Computed values

r2SCAN meta-GGA predicts that hexagonal Hf3Zr3CoSb2 in P-62m, No. 189 has a V/N of 20.8 Å³ per atom.
r2SCAN meta-GGA predicts that orthorhombic Li3OsCl8 in C222, No. 21 has a V/N of 23.0 Å³ per atom.
r2SCAN meta-GGA gives ScHf3N2 in P-3m1 a V/N of 15.6 Å³ per atom.
r2SCAN meta-GGA predicts that Mg2Al5 in C2/c has a V/N of 17.6 Å³ per atom.
r2SCAN meta-GGA predicts that orthorhombic Sc2Pt4Al3 in Cmce, No. 64 has a V/N of 16.5 Å³ per atom.
r2SCAN+rVV10 gives Na3AcBi2S6 in C2/m a V/N of 24.6 Å³ per atom.
r2SCAN+rVV10 predicts that trigonal Rb3CuHg2Cl8 in P-3m1, No. 164 has a V/N of 29.1 Å³ per atom.
r2SCAN meta-GGA gives HfTiAs in I4/mmm a V/N of 17.2 Å³ per atom.